Calculations on Zn substituting for In (ZnIn) (site 1 of 3) in RhIn6 (P4/mmm) (x_Zn = 4.17%) with PBEsol+DMFT yield a max. long-lived d moment (PM state) of 0.026 Bohr magnetons and a largest unscreened (instantaneous) d-shell local moment of 1.115 Bohr magnetons.